DFT results

| Compound | System | Theory | Remark | Ge-O distance at the transition state (a bond that the reaction forms) [Å] | O-H distance at the transition state (a bond that the reaction forms) [Å] | Si-H distance at the transition state (a bond that the reaction forms) [Å] | O-H distance at the transition state (a bond that the reaction breaks, shorter of two) [Å] | O-H distance at the transition state (a bond that the reaction breaks, longer of two) [Å] | Germanium–silicon separation in the transition state for the bond that breaks [Å] |
|---|---|---|---|---|---|---|---|---|---|
| (2×1) Si0.5Ge0.5(100) with one hydrogen atom chemisorbed on each atom of the surface dimers | etch step (*Si)2Ge(OH)2 + H2O(g) + H2O(g) → (*Si)Ge(OH)3 + *SiH + H2O(g) (H2O breaking the Ge-Si back bond, with a second H2O as the proton's relay; once the site has reacted with 1 H2O), Ge center, neighbors before reaction O (1.79 Å), O (1.81 Å), Si (2.40 Å) and Si (2.41 Å), scission of the 2.40 Å bond, 1.22 nm² cell | r2SCAN+rVV10 | one random arrangement of the alloy | 1.85 | 1.06 | 1.95 | 1.15 | 1.44 | 3.69 |